Calculated properties

asymmetric 40.5° grain boundary (5 -14 3)/(-5 -13 6) (Σ23) in fcc Rh | LAK + Landauer transport (remark: the same calculation in r2SCAN missed its lab check) | Sharvin-corrected specific resistance: 0.411 fΩ m² | mean electron reflection probability for incidence from the (5 1̄4 3) grain: 49.6 % | mean electron reflection probability for incidence from the (5̄ 1̄3 6) grain: 49.0 % | Landauer conductance per unit area: 1.199 ×10¹⁵ S/m²
gaseous Pb(OH)4, name: tetrahydroxolead | ωB97X-D3(BJ) | ZPE: 1.422 eV
β-Si3N4(0001) with 6.0 NH2 and 6.0 NH per nm², Hf atom (in C12H27HfO3; bonded to 3 O, and to 2 N of the surface) of the adsorbed product of the step N-H* + Hf(OtBu)4 → N-Hf(OtBu)3* + tBuOH, coverage 0.67 per nm² | HSE06 ΔSCF on r2SCAN+rVV10 geometries (remark: not checked against measurements; the product may have lower forms; less sure for a transition metal in a compound) | core-level Hf 4f7/2 binding-energy shift (relative to Hf bonded to 4 O in gaseous Hf(OtBu)4): -1.07 eV
bare Cu(111), MoO2Cl2 adsorbed, 0.88 nm² cell | optB88-vdW//r2SCAN+rVV10 (remark: not checked against measurements) | adsorption energy for molecular (undissociated) adsorption, negative if favourable: -0.93 eV
gas-phase dissociative electron attachment e⁻ + mmp → Me2CO + CH2OMe⁻ (rearranged), parent molecule: 1-methoxy-2-methyl-2-propoxyl radical | ωB97M-V//ωB97X-D3(BJ) (remark: not checked against measurements) | thermochemical threshold at 0 K: -1.80 eV
TiN(001)/amorphous ZrO₂/TiN(001) with an excess of 5.2 O atoms nm⁻², model's 4 N atoms bonded to five Ti and one Zr in the electrode in a stack | PBEsol on r2SCAN geometries (remark: atoms' shifts narrowly missed their lab check; one small model of the interface) | mean N 1s binding energy minus its electrode-interior mean in the initial-state picture: -0.47 eV | lower end of the range of initial-state N 1s XPS shifts relative to the mean line within the electrode: -0.49 eV | maximum initial-state ΔE_B(N 1s) relative to the mean E_B inside the electrode: -0.45 eV
TaP (I41md), free-standing 0.5 nm thick (100) film, 3 atomic layers, 300 K, current along [010] | DFT (r2SCAN) (remark: not checked against measurements; magnetic here, unlike the bulk, perhaps spuriously) | G_ball/W: 2.48 G₀/nm | ballistic Landauer conductance per cross-sectional area G/A: 0.385 ×10¹⁵ S/m² | ballistic conductance per area normalized to the bulk value: 7.53 | bulk-normalized conductivity (CRTA, same τ as bulk): 3.48 | ratio of majority-spin to total ballistic conductance: 70 %
the reaction CH2NC(CH3)NC* + O* → CHNC(CH3)NC* + OH* on Ni(111) | rev-vdW-DF2 (remark: this method missed its lab check) | E_TS − E_IS, with the reactants adsorbed separately as the initial state: 1.18 eV
N-for-O substitution in amorphous Ga-Zn oxide with 2 Ga to every 1 Zn, on a threefold-coordinated O site with Ga neighbors at 1.89, 1.93 and 1.96 Å in the pristine host | hybrid DFT (HSE06) (remark: a learned potential made the glass; not checked against measurements, and a related check on crystals missed; a single hole may be bound too weakly; one site in one model; includes a lasting rearrangement of the glass) | effective electron–electron correlation energy U: -0.44 eV
monoclinic IGZO (InGaZnO₄) (P2/m), lithium substitutional on zinc complexed with a lithium substitutional on zinc, cation-ordered phase, lowest-total-energy configuration at each defect charge | hybrid DFT (HSE06) (remark: the supercell may bias an open shell's anisotropy; not checked against measurements) | formation energy change ΔE_form at the VBM for defect charge -1 and a -1.5% hydrostatic change in cell volume: -74 meV | formation energy change ΔE_form at the VBM for defect charge -1 and a +1.5% hydrostatic change in cell volume: 53 meV | change in defect formation energy at -2% biaxial strain in the (001) plane for charge state -1, with the Fermi level at the VBM: 32 meV | change in defect formation energy at +2% biaxial strain in the (001) plane for charge state -1, with the Fermi level at the VBM: -52 meV | formation energy relative to the unstrained crystal at -1% strain under [100] uniaxial stress, charge -1, Fermi energy at the valence band edge: 9 meV | formation energy relative to the unstrained crystal at +1% strain under [100] uniaxial stress, charge -1, Fermi energy at the valence band edge: -12 meV
NbBr3 adsorbed on Si-terminated NbSi2(10-12) | rev-vdW-DF2 (remark: the surface itself rearranges) | nearest surface Si distance from adsorbate Nb: 2.59 Å | d_min(Nb_ads-Nb_surf): 2.98 Å | nearest surface Nb distance from adsorbate Br: 2.72 Å | longest Nb–Br bond in the adsorbed species: 2.67 Å
amorphous In-Ga-Zn oxide (In:Ga:Zn = 2:2:1), In atom (bonded to 6 O at 2.12 to 2.34 Å) (the higher in coupling of 2 such), defect-free, quenched sample 7 | DFT (r2SCAN) (remark: such values missed their lab check, which had only other elements; a learned potential made the glass) | indium-115 quadrupolar coupling C_Q: 163 MHz | EFG tensor asymmetry: 0.29
tetragonal P42/nmc Hf₀.₅Zr₀.₅O₂ with Tb substituting 12.5% of the cation sites and charge-compensating vacancies on 3.12% of the O sites, stress-free, Hf₁₄Zr₁₄Tb₄O₆₂ SQS supercell, one configuration | r2SCAN+rVV10 (remark: this method missed its lab check; the tetragonal cell is distorted, and is tetragonal only on average; nearer to cubic than to tetragonal) | one third of the trace of the static dielectric tensor at fixed strain: 29.8 | ε_min^S (static, smallest principal value): 25.2 | intermediate principal value of the clamped static dielectric tensor: 30.9 | largest eigenvalue of the static dielectric tensor at fixed strain: 33.3
2 QL α-In₂Se₃ film (octahedral sides in, tetrahedral sides out) sheared from AbBcA BaCcB to AbBcA CbAaC stacking order, strain: +1% biaxial, stacking order: bottom → top, anions: uppercase | optB86b-vdW (remark: the same calculation in r2SCAN+rVV10 missed its lab check; sensitive to the choice of valence shells) | domain wall (DW) width (shear type, Frenkel-Kontorova estimate): 3.09 nm
aniline adsorbed on bare Pt(111), coverage 0.94 per nm², intact | r2SCAN+rVV10 | adsorption-induced deformation energy of the surface: 0.40 eV | deformation energy of the adsorbate: 1.89 eV | interaction energy (E_int) of the distorted fragments, adsorbate and surface: -4.96 eV | nonlocal dispersion component of E_ads: -0.82 eV
dissociative (e,2e) reaction of gas-phase SOCl leading to neutral SCl and the O⁺ ion | ωB97M-V//ωB97X-D3(BJ) (remark: not checked against measurements; unsure, as CCSD(T) disagrees) | thermochemical threshold at 0 K: 18.55 eV
SiN(CH₃)₂* + H* → HN(CH₃)₂* + Si* on the silicon-terminated (111) surface of NiSi₂ | optB88-vdW//rev-vdW-DF2 (remark: not checked against measurements) | energy of reaction with all species adsorbed separately: 0.04 eV
single In atom on suspended single-layer 1T-HfSe₂ with one V_Se in the top face, adsorption minimum, atom coming from beneath the sheet | r2SCAN+rVV10 (remark: this method missed its lab check) | z − z_mid, with z_mid the mid-plane of the sheet: -3.56 Å
the gas-phase reaction ScCp2I → ScCp2 + I | ωB97M-V//PBE0-D3(BJ) (remark: not checked against measurements; unsure, as CCSD(T) disagrees) | bond dissociation enthalpy, ΔH_298: 336.1 kJ mol⁻¹ | Gibbs free energy change of the reaction at 298 K and 1 bar: 295 kJ mol⁻¹ | Gibbs free energy change of the reaction at 500 K and 1 bar: 268 kJ mol⁻¹ | Gibbs free energy change of the reaction at 700 K and 1 bar: 240 kJ mol⁻¹
N-covered NiAl(110) at a coverage of 17.3 N atoms/nm², starting from the clean surface, simulation cell with a 0.92 nm² cross-section parallel to the surface | r2SCAN+rVV10 (remark: a rebuilt layer, which a real surface needn't reach) | mean Bader charge (added N bonded to 3 Al and 2 Ni, with at least one of those over 0.6 Å above it): -1.97 e | mean N-Ni bond length (added N bonded to 3 Al and 2 Ni, with at least one of those over 0.6 Å above it): 1.920 Å | mean N-Al bond length (added N bonded to 3 Al and 2 Ni, with at least one of those over 0.6 Å above it): 1.967 Å
amorphous indium zinc oxide with an atomic In:Zn ratio of 1:3, O atom (neighbours Zn at 1.93 Å (which has 4 O), Zn at 2.02 Å (4 O), Zn at 2.04 Å (4 O), Zn at 2.20 Å (4 O); H at 2.30 Å; 2.3 Å from the defect) with the most spin in its sphere at an O vacancy holding two H (charge +1; as two H on metals; the missing O was bonded to 4 Zn; nearest metals Zn at 1.7 Å, Zn at 2.0 Å, Zn at 2.5 Å, Zn at 3.2 Å and Zn at 3.5 Å) | HSE06 on r2SCAN geometries (remark: a learned potential made the glass; the structure isn't a minimum in HSE06; this form is never the stable one in HSE06) | ¹⁷O isotropic hyperfine coupling constant: -33.0 MHz | principal value of A(¹⁷O) with the smallest magnitude: 14.0 MHz | intermediate-magnitude principal value of the ¹⁷O hyperfine tensor: 15.0 MHz | ¹⁷O HFC tensor principal value of greatest magnitude: -128 MHz
cluster of 3 Pd atoms on the bare AlN(101̄0) surface, lowest in energy among the heaped or upright isomers | r2SCAN+rVV10 | min. d(Pd–Pd), intracluster: 2.54 Å | nearest-neighbour distance to surface N: 2.13 Å | Bader net charge on the supported cluster (positive = electron-deficient): -0.50 e | Hirshfeld net spin population N↑ − N↓ of the cluster: 1.7 μ_B | cluster–substrate binding energy excluding the relaxation of the detached cluster (positive = bound): 4.59 eV
the gas-phase reaction MoOCl4 + HOSiH2OSiH2OH → MoO(OSiH2OSiH2OH)Cl3 + HCl, second reactant: a molecular model of a pair of neighbouring silanols; surface modeled: silica | PBE0-D3(BJ)//ωB97X-D3(BJ) (remark: not checked against measurements; a proton relay through the neighboring OH wasn't searched, and can be far lower) | activation enthalpy at 298 K relative to the separated reactants on the singlet surface: -4.4 kJ mol⁻¹
gas-phase dissociative electron attachment e⁻ + SnMe3(vinyl) → SnMe3 + C2H3⁻ | B2GP-PLYP-D3(BJ)//ωB97X-D3(BJ) (remark: not checked against measurements) | thermochemical threshold at 0 K: 2.72 eV